First-principles data

Calculations on the etch step (*N)2(*NH)Si(NH2) + HF(g) + H2O(g) → (*N)(*NH)SiF(NH2) + *NH + H2O(g) (HF breaking the Si-N back bond (to *N), with H2O as the proton's relay) on amorphous Si3N4 with 4.3 NH2 and 4.3 NH per nm² (at the Si that starts bonded to N at 1.71, N at 1.71, N at 1.81 and N at 1.85 Å, whose 1.81 Å bond breaks, 1.16 nm² cell) with RPBE//r2SCAN+rVV10 (remark: not checked against measurements; a better way to the gas may need less; its edge-sharing tetrahedra may be unusually reactive; one patch of a glass that a learned potential made; one site of one small amorphous model; the surface is metastable, as it has a lower form) yield a desorption energy of the gas-phase product of 0.12 eV.
Calculations on an O atom (bonded to 2 In and 1 Ga; 2.71 Å from the defect) at an O vacancy holding one H (charge +1; as H on metal; the missing O was bonded to 1 In, 2 Ga and 1 Zn; nearest metals Ga at 1.8 Å, Zn at 2.2 Å, In at 2.4 Å, Ga at 3.1 Å and Zn at 3.5 Å) in amorphous In-Ga-Zn oxide (In:Ga:Zn = 2:3:1) with LAK on r2SCAN geometries (remark: such values missed their lab check; a learned potential made the glass; includes a lasting rearrangement of the glass) yield a ¹⁷O quadrupolar coupling constant C_Q of 4.55 MHz.
With r2SCAN on r2SCAN+rVV10 geometries, we obtain for a surface As atom (bonded to 3 Ga, and to Al of the adsorbate; 0.1 Å below the adsorbate-free surface's top heavy atom; one of 2 alike) beside the adsorbed product of the step AlMe3 → AlMe2* + Me* on bare GaAs(110) (coverage 0.74 per nm²) (remark: the product may have lower forms) a net Bader charge of the arsenic atom in the ground state of -1.00 e, a net Bader charge of the core-ionized arsenic atom, core-hole charge included of -0.95 e and an initial-state ΔBE(As 3d5/2) range across like atoms (max − min) of 0.22 eV.
With r2SCAN on HSE06 geometries, we obtain for substitutional Al on the Si site (Al_Si) in O4SiZr [I41/amd, no. 141] (charge +1, spin 1, about C2 symmetry, nucleus: O with 1 Si at 1.63 Å and 2 Zr at 2.15 to 2.28 Å, 2.78 Å from the atom with the most spin, mean of 2 alike) (remark: a lower, rearranged state exists; in a test radical the isotropic part was over 25% off the all-electron value) an isotropic part of the ¹⁷O hyperfine tensor of -3.28 MHz and a ¹⁷O dipolar hyperfine coupling T (A∥ = a_iso + 2T) of -4.02 MHz.
Calculations on *H2O + *Cl → *HCl + *OH on NiSi(010) (Ni/Si-terminated, cell axes b < a < c) with harmonic transition-state theory on optB88-vdW//rev-vdW-DF2 (remark: the same calculation in rev-vdW-DF2 missed its lab check on barriers) yield a log10 of the forward rate constant in site⁻¹ s⁻¹ at 200 °C and unit coverages of 9.8, a log10 of the forward rate constant in site⁻¹ s⁻¹ at 300 °C and unit coverages of 10.3, a log10 of the forward rate constant in site⁻¹ s⁻¹ at 400 °C and unit coverages of 10.7 and a base-10 logarithm of the per-site reverse rate constant in s⁻¹ at 300 °C and unit coverages of 12.0.
Calculations on F on O's site in amorphous InGaZnO4 (cooled at 270 K/ps) (at an O site originally bonded to Ga at 1.90 Å, Zn at 1.98 Å, Zn at 2.05 Å, In at 2.19 Å) with DD-PBE0 (remark: a learned potential made the glass; not checked against measurements; one site in one model) yield a Fermi level, counted upwards from the conduction band minimum, at which the ion takes two electrons and parts into a neutral O vacancy and a distant ion (charge +1) of 0.26 eV.
Calculations on an extra Ir atom in amorphous SrTiO3 (charge +3, Fermi level at mid-gap, mean over cells' lowest sites) with PBEsol on r2SCAN geometries (remark: not checked against measurements; a learned potential made the glass) yield a formation energy in the Ir-rich limit (bulk Ir reference) of 2.78 eV and a solution energy referenced to the isolated Ir atom of -5.60 eV.
Calculations on an Ti atom inserted into amorphous SiO2 (charge +2, mean over cells' lowest sites) with DFT (r2SCAN) (remark: a learned potential made the glass) yield an electrons lost by Ti according to Bader charge analysis of 1.60 e and a net magnetic moment (spin) of 2 Bohr magnetons.
Calculations on Re_6 cluster on the clean NiAl(110) surface (unreacted with the surface) with RPBE (remark: the same calculation in r2SCAN+rVV10 missed its lab check) yield a heaped or upright form energy, taken relative to the flat-lying form of 0.37 eV.
Calculations on a Si atom (in Cl3Si; bonded to 3 Cl, and to O of the surface) of the adsorbed product of the step Si2Cl6 → SiCl3* + SiCl3* (SiCl3 = trichlorosilyl) on clean (10-10) surface of wurtzite ZnO (coverage 0.75 per nm²) with r2SCAN ΔSCF on r2SCAN+rVV10 geometries (remark: its lab check passed, but had no case like this; the product may have lower forms) yield a BE(Si 2p3/2) relative to E_vac of the surface prior to adsorption (single-line experimental calibration) of 108.67 eV.
With DFT (r2SCAN), we obtain for an In atom (bonded to 6 O; 3.83 Å from the defect) at an O vacancy (charge 0; the missing O was bonded to 4 In; nearest metals In at 1.9 Å, In at 1.9 Å, In at 2.3 Å, In at 2.4 Å and In at 3.8 Å) in indium zinc oxide (amorphous, 5 In per 1 Zn) (remark: not checked against measurements; a learned potential made the glass; it may ionize in a larger cell; with the core hole its sign may differ) an initial-state chemical shift of the In 1s binding energy from its mean in the defect-free film of -0.15 eV and an initial-state contribution to the In 1s binding energy shift, referenced to the same atom with no defect present of -0.05 eV.
With DFT (r2SCAN), we obtain for Be diffusion via vacancies in Si2Ta [P6222, no. 180] (on Si's site, paired with a vacancy of Si, rich limits set by the pure elements or spontaneous vacancies, ignoring other compounds) (remark: this method missed its lab check; diffusion in real samples may be far faster) an activation energy for diffusion including vacancy formation in the tantalum-rich limit of 2.33 eV and an activation energy for diffusion including vacancy formation in the silicon-rich limit of 3.02 eV.
With HSE06 on r2SCAN geometries, we obtain for rutile GeO2 (P42/mnm) with Ta/(Ta+Ge) = 4.17% (1.5×10²¹ cm⁻³) (periodic array of neutral dopants, at the undoped r2SCAN lattice, no spin-orbit coupling) (remark: not checked against measurements) a net magnetic moment per dopant of 1 Bohr magnetons, a local magnetic moment of Ta of 0.72 Bohr magnetons and a magnetization on the sites adjacent to Ta of -0.06 Bohr magnetons.
Calculations on a short-circuited Mo(110)/wurtzite Al0.67Sc0.33N(0001)/Mo(110) capacitor (8 cation planes thick, ordered alloy with zigzag chains of the rarer cation, bcc Mo strained to fit the film, abrupt single-domain model, with 1/3 N added for each outermost cation at its top interface, polarized toward the top interface) with r2SCAN+rVV10 (remark: the same calculation in HSE06 missed its lab check) yield an electron barrier height for polarization directed away from the interface of 1.05 eV, an electron SBH at the interface on the head side of the polarization vector of 1.58 eV, a hole Schottky barrier height with polarization pointing away from the interface of 2.30 eV and an EF − EV at the interface that the polarisation points towards of 1.78 eV.
Calculations on Al(C2H5)2Br adsorbed on Al-terminated D023-ZrAl3(110) with detailed balance with unit sticking on optB88-vdW//rev-vdW-DF2 (remark: the same calculation in rev-vdW-DF2 missed its lab check on binding energies; some starts fell apart, so it may be short-lived) yield a log10 of the thermal desorption rate constant k_des in s⁻¹ at 200 °C of 0.5, a log10 of the thermal desorption rate constant k_des in s⁻¹ at 300 °C of 3.5 and a log10 of the thermal desorption rate constant k_des in s⁻¹ at 400 °C of 5.5.
With DFT (r2SCAN), we obtain for the 13 O atoms (those within 4 Å of the defect) at an O vacancy (charge +2; the missing O was bonded to 3 Ga; nearest metals Ga at 1.9 Å, Ga at 2.6 Å, Ga at 2.8 Å, Ga at 3.0 Å and Ga at 3.0 Å) in gallium zinc oxide (amorphous, 5 Ga per 1 Zn) (remark: not checked against measurements; a learned potential made the glass; includes a lasting rearrangement of the glass; without the cell's charged background, about 0.2 eV higher per unit of positive charge) a site-averaged initial-state O 1s CLBE shift relative to the same sites without the defect of 0.22 eV.
Calculations on a C atom (bonded to H, 2 C and Ru, and to Ru of the surface) of intact adsorbed (2,4-dimethylpentadienyl)(ethylcyclopentadienyl)ruthenium on bare RuAl(110) (coverage 1.00 per nm²) with r2SCAN ΔSCF on r2SCAN+rVV10 geometries (remark: its lab check passed, but had no case like this; partly dissociated, with a bond stretched by over 18%) yield a C 1s BE (vs. EF, one-point calibration to experiment) of 284.86 eV.
Calculations on the reaction Sn-O + CH3OH → Sn-OCH3 + H-O of one molecule with one Sn-O bond in amorphous SnO2 (at one 2.13 Å bond picked as typical, with the attacked Sn bonded to 6 O, and the leaving O to 3 Sn at angles of 99° and 105° to the bond) with r2SCAN+rVV10 (remark: this method missed its lab check on reaction energies; a learned potential made the glass; other bonds change too; the search is unsure in glasses with a metal; the molecule falls apart with no barrier; the attacked bond doesn't fully break; includes a lasting rearrangement of the glass) yield a reaction energy relative to the gas-phase molecule and the pristine glass (negative = exothermic) of 1.77 eV.
With transition-state theory with Eckart tunneling on PW6B95-D3(BJ)//ωB97X-D3(BJ), we obtain for the gas-phase ligand exchange Ni(Me-amd)2 + SiH2Cl2 → Ni(Me-amd)Cl + SiH2ClN(C(CH3)(NCH3))(CH3) (Me-amd: N,N'-dimethylacetamidinate) (remark: not checked against measurements; spin-contaminated; part of the path wasn't followed, so the barrier may be higher; needs a change of spin, so may be far slower; overstated, as the saddle lies below the reactants) a log₁₀ k∞ at 100 °C (singlet PES, k∞ in cm³ molec⁻¹ s⁻¹) of -12.4, a log₁₀ k∞ at 200 °C (singlet PES, k∞ in cm³ molec⁻¹ s⁻¹) of -13.1, a log₁₀ k∞ at 300 °C (singlet PES, k∞ in cm³ molec⁻¹ s⁻¹) of -13.4 and a log₁₀ k∞ at 400 °C (singlet PES, k∞ in cm³ molec⁻¹ s⁻¹) of -13.6.
Calculations on the surface step ZrF4* + SiH3* → ZrF3* + SiH3F* at the Si-terminated (021) surface of ZrSi2 (axes c < a < b) with optB88-vdW//rev-vdW-DF2 (remark: this method puts whole depositions too far uphill) yield a reaction energy for separately adsorbed reactants and products of 0.86 eV.
Calculations on interstitial P (P_i) diffusion in IrSi [Pnma, no. 62] (at rest P takes a site of Si and pushes that atom out, in the slowest direction, along [001]) with RPBE + harmonic transition-state theory on rescaled r2SCAN geometries and vibrations (remark: not checked against measurements; the lowest interstitial has a host atom off its site, which may take a high barrier to reach; in the undisturbed crystal it would dissolve less, bind to vacancies more strongly and perhaps move faster; one saddle of the network is mostly a move of host atoms, with an assumed prefactor; one hop wasn't confirmed by a DFT saddle, so a barrier may be higher; most of the impurity would be trapped at vacancies, so a measured diffusivity would be lower) yield a log₁₀[D(100 °C)/(m² s⁻¹)] of -26.7, a log₁₀[D(400 °C)/(m² s⁻¹)] of -17.7, a log₁₀[D(800 °C)/(m² s⁻¹)] of -13.7, an Arrhenius activation energy Ea of diffusion at 400 °C of 1.47 eV and a base-10 logarithm of the Arrhenius prefactor for diffusion in m²/s at 400 °C of -6.7.
Calculations on rhenium atom replacing indium in a free-standing InSe monolayer with hybrid DFT (HSE06) (remark: a hybrid suits the metal reservoir poorly; a lower bound, as the guest's own compounds aren't counted; not checked against measurements) yield a formation enthalpy of the neutral defect, ΔHf(q = 0), In-rich, Re chemical potential set by hcp Re of 3.92 eV and a formation enthalpy of the neutral defect, ΔHf(q = 0), Se-rich, Re chemical potential set by hcp Re of 2.63 eV.
With LAK on r2SCAN geometries, we obtain for ZnTe (F-43m) with Cu on 6.25% of the Zn sites (1.1×10²¹ cm⁻³) (periodic array of neutral dopants, at the undoped r2SCAN+rVV10 lattice, no spin-orbit coupling) (remark: not checked against measurements) a mean energy of the Cu d level in the valence band (above the valence band edge) of -0.61 eV, a bottom of the Cu d level in the valence band (above the valence band edge) of -0.86 eV, a top of the Cu d level in the valence band (above the valence band edge) of -0.33 eV, a filling of the Cu d level in the valence band of 100 % and a share on Cu of the Cu d level in the valence band of 35 %.
Calculations on an O atom (bonded to 3 In at 2.09 to 2.15 Å) in amorphous In-Ga-Zn oxide (In:Ga:Zn = 3:1:1) (defect-free, quenched sample 5) with HSE06 on r2SCAN geometries (remark: such values missed their lab check; a learned potential made the glass) yield a ¹⁷O quadrupolar coupling constant C_Q of 4.95 MHz.